First-principles data

DFT (r2SCAN) run on orthorhombic ErPtAl intermetallic (space group No. 62) finished: states at Fermi level with spin-orbit coupling = 0.41 per eV per atom
r2SCAN+U run on SrLaNiO4 (space group I4mm) finished: bulk modulus = 147 GPa